First-principles data

crystal & space group & method & remark & magnetic moment [μB per atom] \\
\hline
GdAl23Si6O48 & Pm & PBE0 & the magnetic order is undecided & 0.09 \\
monoclinic ScNb$_{11}$N$_{20}$ & No. 6 & r2SCAN & - & 0.00 \\
tetragonal NiS & No. 84 & r2SCAN & - & 0.00 \\
CaCdW2O8 & C2/m & PBE0 & - & 0.00 \\